First-principles data

Ba2PaS6 [I-4m2] by r²SCAN → average volume per atom 26 Å³ per atom
monoclinic AgZn4Te4Br [Cm, monoclinic] by r²SCAN → r2SCAN starting-point direct band gap 1.70 eV
L-SbOF by r2SCAN+rVV10 → decomposition energy ΔEd (compound minus competing phases) -9 meV atom⁻¹
monoclinic Ti3O5 [C2/m, monoclinic] by r2SCAN+rVV10 → largest atom-resolved magnetic moment 0.30 μ_B, spontaneous magnetization 0.10 T, magnitude of the spin polarization at the Fermi level 51 %, energy gain of the FM state over the most stable alternative spin configuration 10.2 meV per magnetic atom